First-principles data

tetragonal MoGeSi [I4mm, no. 107]
functional: r2SCAN
shear modulus (VRH average): 167.0 GPa
Hill Young's modulus E_H: 389.7 GPa
C11: 369.8 GPa
C12: 112.0 GPa
C13: 89.71 GPa
C33: 433.4 GPa

2H-silicon carbide
functional: non-SCC DFTB (tight binding)
shear modulus (VRH average): 186.9 GPa
Hill Young's modulus E_H: 424.9 GPa
ΔE relative to R3m: 11.54 meV per atom
Poisson's ratio (Hill): 0.137
Vickers hardness (empirical model): 28.22 GPa
polycrystalline P-wave velocity: 11.87 km/s
experimental value: SiC (6H, P63mc): Knoop hardness 2460 kgf/mm²; SiC (phase not stated): shear modulus 168 GPa (298 K), Poisson's ratio 0.17 (dense ceramic), longitudinal speed of sound 13.06 km/s (approximate); SiC (α, P63mc): Young's modulus 390 GPa (ceramic, sintered)

cubic LiIn3 [Pm-3m, no. 221], fixed YIn3 cell
functional: r2SCAN
shear modulus (VRH average): 8.27 GPa
Hill Young's modulus E_H: 22.58 GPa
C11: 45.00 GPa
C12: 19.31 GPa
C44: 6.11 GPa
Poisson's ratio (Hill): 0.365

trigonal Ti2MoWFe8 [P3m1, no. 156]
functional: PET-OMat-S (machine-learned potential)
shear modulus (VRH average): 77.27 GPa
Hill Young's modulus E_H: 196.9 GPa
C11: 252.6 GPa
C12: 80.47 GPa
C13: 93.49 GPa
C33: 268.9 GPa

rhombohedral KSbS2 [R-3m, no. 166]
functional: PBE
shear modulus (VRH average): 23.98 GPa
Hill Young's modulus E_H: 59.96 GPa
C11: 77.67 GPa
C12: 20.57 GPa
C13: 24.41 GPa

tetragonal Pb2TiTaO6 [P4/mmm, no. 123]
functional: MACE-MPA-0 (machine-learned potential)
shear modulus (VRH average): 70.28 GPa
Hill Young's modulus E_H: 183.6 GPa
C11: 278.4 GPa
C12: 112.9 GPa
C13: 104.7 GPa
C33: 228.7 GPa

orthorhombic PdNi3Si4 [Amm2, no. 38]
functional: MACE-MPA-0 (machine-learned potential)
shear modulus (VRH average): 62.25 GPa
Hill Young's modulus E_H: 166.0 GPa

SnGe2O6 [C2]
functional: TPSS
shear modulus (VRH average): 14.86 GPa
Hill Young's modulus E_H: 37.22 GPa
Poisson's ratio (Hill): 0.252
polycrystalline P-wave velocity: 3.260 km/s
S-wave velocity of the polycrystalline material: 1.876 km/s

trigonal sulfur [P3_121, no. 152]
functional: r2SCAN
shear modulus (VRH average): 6.43 GPa
Hill Young's modulus E_H: 16.32 GPa
C11: 7.78 GPa
C12: 2.92 GPa
C13: 5.41 GPa
experimental value: S (Fddd): Young's modulus 19.5 GPa; S (amorphous, glassy): shear modulus 2.1 GPa (273 K)

monoclinic Mg2CdZnTe4 [Pm, no. 6]
functional: PET-OMat-S (machine-learned potential)
shear modulus (VRH average): 13.84 GPa
Hill Young's modulus E_H: 36.76 GPa

A-lanthanum oxide
functional: r2SCAN
shear modulus (VRH average): 42.68 GPa
Hill Young's modulus E_H: 114.7 GPa
C11: 212.4 GPa
C12: 127.1 GPa
C13: 85.18 GPa

cubic barium stannate [Pm-3m, no. 221]
functional: rigid-ion Morse (force field)
shear modulus (VRH average): 92.40 GPa
Hill Young's modulus E_H: 231.0 GPa
Poisson's ratio (Hill): 0.250
polycrystalline P-wave velocity: 6.210 km/s
S-wave velocity of the polycrystalline material: 3.584 km/s
elastic-constant Debye temperature T_D: 491.1 K
experimental value: shear modulus 99.9 GPa (ceramic, 298 K, 95% dense), Young's modulus 244 GPa (ceramic, 298 K, 95% dense), Poisson's ratio 0.22 (cubic, ceramic, 298 K, about 95% dense, derived from measured E and G), longitudinal speed of sound 6150 m/s (cubic perovskite), transverse speed of sound 3814 m/s (cubic, ceramic, about 95% dense, ultrasonic pulse-echo), Debye temperature 497 K (cubic, single crystal, calorimetric, undoped, flux-grown, specific heat)

Co2PtNiSi4 [Pm]
functional: PET-OMat-S (machine-learned potential)
shear modulus (VRH average): 80.55 GPa
Hill Young's modulus E_H: 210.1 GPa
Poisson's ratio (Hill): 0.304
polycrystalline P-wave velocity: 6.035 km/s
S-wave velocity of the polycrystalline material: 3.200 km/s
elastic-constant Debye temperature T_D: 455.5 K

monoclinic Ta2NbAl9 [C2/m, no. 12]
functional: MACE-MPA-0 (machine-learned potential)
shear modulus (VRH average): 116.6 GPa
Hill Young's modulus E_H: 281.8 GPa
Poisson's ratio (Hill): 0.209
polycrystalline P-wave velocity: 7.087 km/s
S-wave velocity of the polycrystalline material: 4.300 km/s
elastic-constant Debye temperature T_D: 569.7 K

LiCuAl2 [P-3m1]
functional: PET-MAD-S 1.6 (machine-learned potential)
shear modulus (VRH average): 30.26 GPa
Hill Young's modulus E_H: 71.25 GPa
C11: 142.6 GPa
C12: -3.36 GPa
C13: -1.31 GPa
C33: 73.33 GPa

monoclinic Sc4AsN3 [Cm, no. 8]
functional: LDA
shear modulus (VRH average): 31.98 GPa
Hill Young's modulus E_H: 83.93 GPa
Poisson's ratio (Hill): 0.312
polycrystalline P-wave velocity: 5.517 km/s
S-wave velocity of the polycrystalline material: 2.883 km/s